| Crystal | System | Functional | Nuclear quadrupole coupling constant C$_Q$ of ⁷³Ge [MHz] | Local spin population from Voronoi analysis [electrons] |
|---|---|---|---|---|
| tetragonal germanium dioxide | vanadium substitutional on Ge, charge 0, spin 1/2, about D2h symmetry, nucleus: Ge with 6 O at 1.87 to 1.91 Å, 3.44 Å from the atom with the most spin, mean of 4 alike | PBEsol on HSE06 geometries | 16.2 | 0.000 |